Crystal; System; Functional; Remark; C_Q(¹⁷O) [MHz]
low-density amorphous InGaZnO4 (5.24 g/cm³); O atom (bonded to 1 In, 1 Ga and 2 Zn at 1.91 to 2.27 Å), non-defective cell, melt-quench realization 6; r2SCAN with semicore states; "such values missed their lab check; a learned potential made the glass"; -3.76